Calculated properties

crystal, symmetry, experimental value, method, remark, ΔEf [eV/atom]
Nb3C2As, P63/mmc, -, PBEsol, -, -0.66
Rb2GeF2Cl4, I4/mmm, -, HSE06, doubtful: it includes the strain energy of another functional's geometry, -1.93
Ba2In3Sn, Cm, -, r2SCAN, -, -0.63
cobalt monosilicide, C2/m, CoSi (P213): formation enthalpy = -100 kJ/mol (298 K), r2SCAN, -, -0.41
Zr2PdCu3In2, P-4m2, -, PBEsol, -, -0.40
Rb4MgP2, R-3m, -, PET-MAD-S 1.6 (machine-learned potential), -, -0.44
RuRhCdSn, F-43m, -, PET-OMat-S (machine-learned potential), -, -0.11
CaTi2Ir2, I4/mmm, -, MACE-MPA-0 (machine-learned potential), -, -0.72
Mo2RhS2Se4, P3m1, -, optB88-vdW, -, -0.50
Cu3TaSSe3, R3m, -, r2SCAN, -, -0.64
half-Heusler TaPtGa, -, -, r2SCAN, -, -0.69
Ba2AuIn3, Cm, -, vdW-DF-C09, doubtful: it includes the strain energy of another functional's geometry, -0.60
gallium antimonate, P21/c, -, r2SCAN, -, -1.79
BaSr2Ca2O5, C2/m, -, WC, doubtful: it includes the strain energy of another functional's geometry, -2.79
Y3GaInN5, Imm2, -, r2SCAN, -, -1.09
SrPb4SeS4, Imm2, -, GAM, -, -0.72
VNbCN, R-3m, -, HSE06, doubtful: it includes the strain energy of another functional's geometry, -0.81
Sr3CaCl4Br4, Cm, -, optB88-vdW, -, -2.63
Ti3Mn, Immm, -, vdW-DF2, -, -0.19
KInS2, R3m, -, PET-OMAD-S (machine-learned potential), -, -0.94
Cu2HgSnSe2Te2, Fmm2, -, optB86b-vdW, doubtful: it includes the strain energy of another functional's geometry, -0.15
Mo3C, Immm, -, SCAN+rVV10, doubtful: it includes the strain energy of another functional's geometry, 0.04
SrGe3Si, I4mm, -, PBEsol+D3(BJ), -, -0.28
Ca2GaGe, Amm2, -, r2SCAN, -, -0.70